Simulation summary

elemental silicon-I, substitutional Ag paired with H in an interstitial position, charge +1, spin 1/2, about C1 symmetry, nucleus: Si with 3 Si at 2.32 to 2.35 Å and 1 Ag at 2.52 Å, with the most spin
functional: PBEsol on HSE06 geometries
remark: the isotropic part lacks core polarization
isotropic ²⁹Si hyperfine parameter A_iso: -75.7 MHz
²⁹Si dipolar hyperfine coupling T (A∥ = a_iso + 2T): -27.6 MHz

β-trisilicon tetranitride, Pt replacing Si, charge -1, spin 1/2, about C1 symmetry, nucleus: Si with 4 N at 1.66 to 1.74 Å, 3.11 Å from the atom with the most spin
functional: DD-PBE0 on HSE06 geometries
remark: the isotropic part lacks core polarization
isotropic ²⁹Si hyperfine parameter A_iso: -5.76 MHz
²⁹Si dipolar hyperfine coupling T (A∥ = a_iso + 2T): -0.91 MHz

4H-SiC (P63mc), interstitial H next to interstitial N, 4H polytype, charge +1, spin 1/2, about Cs symmetry, nucleus: Si with 1 N at 1.77 Å and 3 C at 1.82 to 1.88 Å, 1.77 Å from the atom with the most spin
functional: r2SCAN on HSE06 geometries
remark: the isotropic part lacks core polarization
isotropic ²⁹Si hyperfine parameter A_iso: 13.5 MHz
²⁹Si dipolar hyperfine coupling T (A∥ = a_iso + 2T): -0.23 MHz